DFT results

dangling bond on a Ge atom bound to three Si atoms in the vicinity of the unstrained Si0.75Ge0.25(001)–SiO2 interface, 0.5 Å into the Si0.75Ge0.25 from interface 2, total charge +1, reaction: Ge-H → bare Ge + H in a nearby bond by HISS (remark: one path at one site in one model; the products have a lower arrangement; the same calculation in HSE06 missed its lab check) → energy of the final state relative to the neutral passivated site alone and a hole at the valence edge of Si0.75Ge0.25 1.73 eV